DFT results

optB88-vdW//rev-vdW-DF2 predicts that the reaction Rh(C2H4)2(acac)* → Rh(C2H4)(acac)* + C2H4* on Rh(211) precovered with 4.5 Si per nm² (1.78 nm² cell, acac: acetylacetonate) (remark: the same calculation in rev-vdW-DF2 missed its lab check on clean surfaces' barriers; it binds differently on the clean surface) has a coverage-induced shift of the transition-state energy from its clean-surface value, both relative to the gas phase of 0.38 eV. RPBE//rev-vdW-DF2 gives the reaction Ru(cymene)(tmm)* → Ru(cyclo[C(CH(CH3)2)CHCHC(CH2)CHCH])(tmm)* + H* on Ru(0001) precovered with 7.5 CO per nm² (1.59 nm² cell, cymene: p-cymene, tmm: trimethylenemethane) a coverage-induced shift of the transition-state energy from its clean-surface value, both relative to the gas phase of 2.15 eV. RPBE//rev-vdW-DF2 gives the ALD surface step H₂* + Cl* → HCl* + H* on Ir(111) with 7.8 nm⁻² of preadsorbed Cl (surface cell area 1.03 nm²) (remark: the layer rearranges into a higher form than its reference, and a lower one may exist; the search may have missed a lower arrangement of the layer; it binds differently on the clean surface; the clean surface's value is doubtful) a coverage-induced shift of the transition-state energy from its clean-surface value, both relative to the gas phase of 1.19 eV. rev-vdW-DF2 gives MoO₂(acac)2* → MoO(acac)2* + O* on Mo(110) with 4.6 H/nm² preadsorbed (1.75 nm² cell, acac: acetylacetonate) (remark: this method missed its lab check on clean surfaces' barriers; it binds differently on the clean surface) a coverage-induced shift of the transition-state energy from its clean-surface value, both relative to the gas phase of 0.10 eV. r2SCAN+rVV10//rev-vdW-DF2 gives the reaction Ru(dmbd)(CO)3* → Ru(CH3C(CH2)C(CH2)CH2)(CO)3* + H* on Al-terminated RuAl(100) precovered with 1.2 dmbd per nm² (1.61 nm² cell, dmbd: 2,3-dimethylbutadiene) (remark: the same calculation in rev-vdW-DF2 missed its lab check on clean surfaces' barriers; the barrier may be far too high, as the path may not begin at the reactant's lowest pose; it binds differently on the clean surface) a coverage-induced shift of the transition-state energy from its clean-surface value, both relative to the gas phase of 0.85 eV. RPBE//rev-vdW-DF2 gives the formation of Ni(CH₂CHCH₂)(CH₂CHCH)* and H* from Ni(CH₂CHCH₂)₂* on the Ni/Si-terminated NiSi(111) slab at an initial coverage of 2.6 Si* per nm² (surface cell area 1.16 nm²) (remark: the barrier may be too low, as DFT didn't follow the whole path; it binds differently on the clean surface) a coverage-induced shift of the transition-state energy from its clean-surface value, both relative to the gas phase of 1.42 eV. r2SCAN+rVV10//rev-vdW-DF2 gives the reaction WF6* → WF5* + F* on Si-terminated tetragonal WSi2(112) precovered with 4.8 CH3 per nm² (1.24 nm² cell) (remark: the same calculation in rev-vdW-DF2 missed its lab check on clean surfaces' barriers; the layer rearranges into a higher form than its reference, and a lower one may exist; DFT didn't follow the whole path; it binds differently on the clean surface; the clean surface's value is doubtful) a coverage-induced shift of the transition-state energy from its clean-surface value, both relative to the gas phase of 2.73 eV.